DFT results

Formula	Symmetry	Case	Method	Remark	Electron work function [eV]
Zn₂IrTa	F4̄3m, no. 216	(1 1 0) surface plane, 13.1 Å slab	r²SCAN+SOC	doubtful: the cells may differ in a second way, such as a distortion that only some of them made, so their differences needn't come from the stated change	4.73
PtFe₂Ta	I4̄m2, no. 119	(1 0 0) surface plane, 3.7 Å slab	TASK	-	3.96
Ni₃Y₂	Cmce, no. 64	(1 1 0) surface plane, 6.6 Å slab	LDA	-	3.57
PdSe₆I₂	-	Bi_Se (site 2 of 3) in a sheet, substituted fraction x = 1/24	r²SCAN+D3(BJ)	doubtful: a missing or small moment may come from starting with too little spin, or none	4.96
AlMo₂C	R3m, no. 160	(112̄0) surface plane, 9.0 Å slab	r2SCAN	-	3.98
Au₂BaSi	I4₁/amd, no. 141	(1 1 0) surface plane, 5.6 Å slab	MS-B86bl	-	3.54
Na3SbCo2O6	C2/m	(010) surface, 13.6 Å film	BLYP	-	3.05
plutonium(III) oxybromide	P4/nmm, no. 129	(1 0 0) surface plane, 6.1 Å slab	PBEsol	doubtful	3.33